When the reaction OH* + MeSO3H → O3SMe* + H2O (surface group's replacement) on a-SiO₂ with 4.1 OH/nm² (in-plane supercell area 1.45 nm²) is calculated with transition-state theory on ωB97M-V//r2SCAN+rVV10 with a CCSD(T) cluster correction (remark: not checked against measurements; one patch of a glass that a learned potential made), the log10 of the reaction rate per free site in s⁻¹ from the gas at 1 Torr and 200 °C is 0.2, the log10 of the reaction rate per free site in s⁻¹ from the gas at 1 Torr and 300 °C is 0.0, the log10 of the reaction rate per free site in s⁻¹ from the gas at 1 Torr and 400 °C is -0.2, the log k (base 10, s⁻¹) referenced to the adsorbed state, T = 100 °C is -1.4, the log k (base 10, s⁻¹) referenced to the adsorbed state, T = 200 °C is 1.2 and the log k (base 10, s⁻¹) referenced to the adsorbed state, T = 300 °C is 2.9.
When an H atom (of a hydroxyl; nearest O at 0.977 and 1.99 Å; its O has Zn at 2.03 Å (which has 5 O), In at 2.14 Å (3 O)) at interstitial H (charge -1; as a hydroxyl; nearest metals Zn at 2.5 Å, Ga at 2.5 Å, In at 2.6 Å, In at 2.7 Å and Zn at 3.0 Å) in reduced-density amorphous InGaZnO₄ (ρ = 5.24 g cm⁻³) is calculated with r²SCAN (remark: such values missed their lab check, which had only other elements; a learned potential made the glass; metals trap two of the electrons, and in HSE06 such forms are almost never as stable as charge +1; includes a lasting rearrangement of the glass), the NQCC C_Q for ²H is 0.259 MHz and the quadrupole asymmetry parameter η is 0.01.
We ran r²SCAN on Ta impurity at the hcp Ru (10-13)[1-210] symmetric tilt GB (taking the place of ruthenium atoms, 1.5 solute atoms per square nanometre) and found that its smallest distance between an tantalum atom and any ruthenium atom is 2.73 angstrom, its Bader charge of the Ta solute is 1.41 e and its GB expansion along the plane normal, referenced to the clean GB is 0.03 angstrom.
When a Co interstitial (Coᵢ) in baddeleyite-type HfO₂ (charge +2, spin 1/2, about Ci symmetry, nucleus: O with 4 Hf at 2.16 to 2.27 Å, 2.61 Å from the atom with the most spin, mean of 2 alike) is calculated with PBEsol on HSE06 geometries, the isotropic ¹⁷O hyperfine constant A_iso is -16.6 MHz, the ¹⁷O anisotropic HFCC A_aniso (A∥ = A_iso + 2A_aniso) is -6.06 MHz, the ¹⁷O NQCC is 1.23 MHz and the net spin within the atom's Voronoi cell is 0.037 electrons.
We ran rev-vdW-DF2 on the band of the rock of CH3 bonded to C (mixed with the C-C stretch of CH3 bonded to C; N-C stretch of CH3 bonded to N; the 3rd highest in wavenumber of 4 such; 2 modes per cell) at the reacting site after the step Hf(NEtMe)4 → Hf(NEtMe)3* + NEtMe* on clean Si(100)-p(2×2) with buckled dimers (1.2 nm² per periodic cell) (remark: the product may have lower forms) and found that its mean harmonic wavenumber weighted by IR intensity is 990 cm^-1.